Calculated properties

| crystal | system | functional | remark | result |
|---|---|---|---|---|
| perovskite modification of BaZrO₃ | (001) film at +3% biaxial strain, space group Ima2, pseudocubic axes a ≤ b, single domain at 0 K and fixed strain | LDA | not checked against measurements; functionals disagree on how polar it is; the cell is polar, so this may be a frozen ferroelectric's response; its symmetry isn't settled | through-thickness large-signal dielectric constant κ for a ±1 MV/cm field swing 36.9; induced polarization along the film normal at E = 1 MV/cm 3.18 μC/cm²; out-of-plane energy storage density at 1 MV/cm 1.59 J/cm³ |
| rutile phase of TiO₂ | (100) film strained 50% of the way to the lattice of RuO2, space group Pnn2, the ideal rutile cell's axes, single domain at 0 K and fixed strain | PBEsol | the same calculation in r2SCAN+rVV10 missed its lab check; functionals disagree on how polar it is; the field probably drives it into or near another form; the cell is polar, so this may be a frozen ferroelectric's response; undoped rutile TiO2 comes out much too soft | through-thickness large-signal dielectric constant κ for a ±1 MV/cm field swing 373; induced polarization along the film normal at E = 1 MV/cm 32.92 μC/cm²; out-of-plane energy storage density at 1 MV/cm 22.51 J/cm³ |
| periodic stack of TiO₂ and SnO₂ (001) layers sharing one rutile lattice | 5 and 1 cation planes in turn, stress-free, space group Cmcm, the ideal rutile cell's axes a ≤ b, single domain at 0 K and fixed strain | LDA | the same calculation in r2SCAN+rVV10 missed its lab check; the rutile cell can't hold a distortion that may lower it; undoped rutile TiO2 comes out much too soft | relative permittivity perpendicular to the layers, evaluated between ±1 MV/cm 168; electric-field-induced polarisation along the stacking direction at 1 MV/cm 14.81 μC/cm²; energy storage density at 1 MV/cm perpendicular to the layers 6.46 J/cm³ |
| rutile TiO2 with 1 Sn for Ti in 8 formula units | (110) film clamped to the lattice of IrO2, space group P1, the ideal rutile cell's axes a ≤ b, single domain at 0 K and fixed strain | LDA | the same calculation in r2SCAN+rVV10 missed its lab check; seems to include a switch that may be irreversible; the cell is polar, so this may be a frozen ferroelectric's response; undoped rutile TiO2 comes out much too soft | through-thickness large-signal dielectric constant κ for a ±1 MV/cm field swing 239; out-of-plane polarization change ΔP_⊥ under a field of 1 MV/cm applied in the stiffer sense 16.36 μC/cm²; electrostatic energy density stored at 1 MV/cm in the dielectrically stiffer direction along the film normal 6.79 J/cm³ |
| rutile TiO₂ supercell (8 formula units) with 1 Al and 1 Ta substituting for Ti atoms | minimum-energy configuration among those tried, (110) film with in-plane lattice fixed to IrO₂, SG Cm, ideal rutile axes a ≤ b, one domain, 0 K, constant strain | PBEsol | the same calculation in r2SCAN+rVV10 missed its lab check; for one orientation of the dopants; the cell is polar, so this may be a frozen ferroelectric's response; undoped rutile TiO2 comes out much too soft | through-thickness large-signal dielectric constant κ for a ±1 MV/cm field swing 94.3; out-of-plane polarization change ΔP_⊥ under a field of 1 MV/cm applied in the stiffer sense 7.40 μC/cm²; electrostatic energy density stored at 1 MV/cm in the dielectrically stiffer direction along the film normal 3.68 J/cm³ |
| Ca-substituted rutile TiO₂ (12-f.u. supercell, 1 Ca_Ti, 1 oxygen vacancy) | lowest arrangement found, stress-free, space group Pm, the ideal rutile cell's axes a ≤ b, single domain at 0 K and fixed strain | r2SCAN+rVV10 with PBEsol's Born charges and ε∞ | this method missed its lab check; the rutile cell is partly reconstructed; the rutile cell can't hold a distortion that may lower it; functionals disagree on whether it's polar; the cell is polar, so this may be a frozen ferroelectric's response; undoped rutile TiO2 comes out much too soft | dielectric constant along c between fields of ±1 MV/cm 190; induced dipole moment per unit volume at 1 MV/cm along +c or −c, whichever is dielectrically stiffer 15.26 μC/cm²; stored energy density U for a 1 MV/cm field in the less polarizable sense of the c axis 5.38 J/cm³; P_ind (1 MV/cm, c axis, softer polarity) 18.25 μC/cm²; energy storage density at 1 MV/cm in the softer direction along the c axis 8.04 J/cm³ |
| anatase TiO2 | (101) film at -2% biaxial strain, space group C2/m, the ideal anatase cell's axes, single domain at 0 K and fixed strain | LDA | the same calculation in r2SCAN+rVV10 missed its lab check | through-thickness large-signal dielectric constant κ for a ±1 MV/cm field swing 58.2; induced polarization along the film normal at E = 1 MV/cm 5.07 μC/cm²; out-of-plane energy storage density at 1 MV/cm 2.53 J/cm³ |
| anatase cell of 8 TiO₂ units in which aluminum replaces 2 of the titanium atoms and 1 oxygen atom is missing | lowest arrangement found, (001) film at -2% biaxial strain, space group P1, the ideal anatase cell's axes a ≤ b, single domain at 0 K and fixed strain | LDA | the same calculation in r2SCAN+rVV10 missed its lab check; the anatase cell is partly reconstructed; functionals give different forms of the anatase cell | through-thickness large-signal dielectric constant κ for a ±1 MV/cm field swing 20.3; induced polarization along the film normal at E = 1 MV/cm 1.71 μC/cm²; out-of-plane energy storage density at 1 MV/cm 0.85 J/cm³ |
| zirconium-alloyed rutile TiO₂ containing 1 Zr in place of Ti per 8 formula units | monodomain Cm phase, (110) film epitaxially constrained to the SnO₂ lattice, ideal rutile frame with a ≤ b, fixed strain, T = 0 K | r2SCAN+rVV10 with PBEsol's Born charges and ε∞ | this method missed its lab check; functionals give different space groups; for one orientation of the dopants; the cell is polar, so this may be a frozen ferroelectric's response; undoped rutile TiO2 comes out much too soft | through-thickness large-signal dielectric constant κ for a ±1 MV/cm field swing 86.7; induced polarization along the film normal at E = 1 MV/cm 7.59 μC/cm²; out-of-plane energy storage density at 1 MV/cm 3.49 J/cm³ |
| Ruddlesden-Popper Sr3Ti2O7 with 2 Al for Ti and 1 O vacancy in 2 formula units | lowest arrangement found, stress-free, space group Cmmm, the ideal Ruddlesden-Popper cell's axes a ≤ b, single domain at 0 K and fixed strain | r2SCAN+rVV10 with PBEsol's Born charges and ε∞ | this method missed its lab check | secant permittivity along b between ±1 MV/cm 23.8; field-induced polarization along b at 1 MV/cm 2.02 μC/cm²; volumetric capacitive energy density at 1 MV cm⁻¹ along b 1.01 J/cm³ |
| (110)-oriented rock-salt MgO/CaO superlattice | 3 and 1 cation planes in turn, stress-free, space group Pmmm, pseudocubic axes a ≤ b, single domain at 0 K and fixed strain | PBEsol | not checked against measurements; r2SCAN+rVV10 misses the rise in permittivity seen in real (Be,Mg)O films | relative permittivity perpendicular to the layers, evaluated between ±1 MV/cm 13.3; electric-field-induced polarisation along the stacking direction at 1 MV/cm 1.09 μC/cm²; energy storage density at 1 MV/cm perpendicular to the layers 0.54 J/cm³ |
| Zr-substituted anatase TiO₂ (2 Zr on Ti sites per 8 formula units) | one SQS realization, zero-stress geometry, symmetry P1̄, undistorted anatase axes a ≤ b, monodomain at 0 K with strain held fixed | r2SCAN+rVV10 with PBEsol's Born charges and ε∞ | this method missed its lab check | a-axis large-signal dielectric constant κ for a ±1 MV/cm field swing 92.2; a-axis polarisation induced by a field of 1 MV/cm 8.07 μC/cm²; energy stored per unit volume at 1 MV/cm in the a direction 3.91 J/cm³ |